Crystal & Space group & System & Theory & Remark & Result \\
\hline
Cd6SSe5 & R3 & neutral S_Se defect (site 2 of 3), 24-atom cell, from the pure elements & r2SCAN+D4 & doubtful: it includes the strain energy of another functional's geometry & ΔEf -0.2 eV \\
MgZn3O4 & Amm2 & (010) surface, 11.9 Å film & LDA & doubtful: it includes the strain energy of another functional's geometry & surface energy γ 3.0 J m⁻² \\
CoAg2Cu (110) & P4mm & 7.7 Å film & PBEsol & - & net spin moment 0.4 μ_B/atom \\
Co3RuSi8 & Pm-3m & - & MACE-MPA-0 (machine-learned potential) & - & Voigt–Reuss–Hill shear modulus 33.55 GPa; Hill-averaged Young's modulus 94.65 GPa; maximum zone-centre vibrational frequency of the computational cell 388.9 cm-1 \\
YSc2AlN4 & P2/m & - & MACE-MPA-0 (machine-learned potential) & - & E_form -1.6 eV atom⁻¹ \\
NiCuAl2 & P4/mmm & (110) surface, 10.2 Å film & r²SCAN & - & surface energy γ 1.5 J m⁻² \\
claudetite I (As2O3) & - & 2D slab, 1 layer & PBE+D3(BJ) & - & electron affinity (EA) 1.9 eV \\
W2S3Se & C2/m & 2D slab, 2 layers & PBE+D3(BJ) & - & electron affinity (EA) 4.1 eV \\